Computed values

crystal; symmetry; system; measured; theory; remark; heat of formation [eV per atom]
Pt4S3Se5; P3m1; P3m1 order with 38% unlike pairs; -; rev-vdW-DF2; -; -0.40
LaYAl2O6 (lanthanum yttrium aluminum oxide); I-42m; -; -; AM05; doubtful: it includes the strain energy of another functional's geometry; -3.33
BaAl2SnO6 (barium aluminum tin oxide); P4/mmm; -; -; MACE-MPA-0 (machine-learned potential); -; -2.37
ZrHf6C4N3; R3m; -; -; PET-OMat-S (machine-learned potential); -; -1.38
Al2PAs; R3m; -; -; r2SCAN+D3(BJ); -; -0.66
Au2SbAsO8; C2; -; -; MACE-MPA-0 (machine-learned potential); -; -0.85
intermetallic SrTl; Pm-3m; -; -; r2SCAN; -; -0.51
HfSi3O8; Cmmm; -; -; PBE; -; -2.70
RuZrSiN; R3m; -; -; WC; -; -0.62
PtSeTe; P-3m1; P-3m1 order with 25% unlike pairs; -; r2SCAN+rVV10; doubtful: it includes the strain energy of another functional's geometry; -0.41
SiO2; P6222; -; SiO2 (phase not stated): formation enthalpy -911 kJ/mol, or -3.15 eV/atom; PBE+D3; -; -2.76
SnZnTeSe; R3m; -; -; PBE; -; -0.42
MgTi2O4; I4/mmm; -; -; SevenNet-0 (machine-learned potential); -; -2.24
Co2IrSi6 (cobalt iridium silicide); P-3m1; -; -; PBEsol; -; -0.56
In3GaSb4 (indium gallium antimonide); P-43m; -; -; PBE; -; -0.12
Na2TaNbO6; Pm; -; -; PBEsol; -; -2.63
Ga2B2N3As; Pmm2; -; -; rSCAN; doubtful: it includes the strain energy of another functional's geometry; -0.27
Mo2PSe2; R-3m; -; -; LDA; doubtful: it includes the strain energy of another functional's geometry; -0.32
GaInNSb; Pmm2; -; -; PW91; doubtful: it includes the strain energy of another functional's geometry; 0.15
Ba2BiTaO6 (barium bismuth tantalum oxide); Pmm2; -; -; revPBE; -; -2.31
intermetallic W4Ag3; Fmm2; -; -; PBE; -; 0.40
Hg2SSe; Amm2; -; -; PBE; doubtful: it includes the strain energy of another functional's geometry; 0.07
intermetallic Au5CoSn6; P-3m1; -; -; r2SCAN; -; -0.09
Si3GeSn2; P3m1; -; -; rev-vdW-DF2; -; 0.12